According to DFT-r2SCAN, As<sub>2</sub>GeZr<sub>3</sub> [#71] has an average QTAIM charge of Zr of 1.65 e, an average QTAIM charge of Ge of -1.66 e and an average QTAIM charge of As of -1.64 e.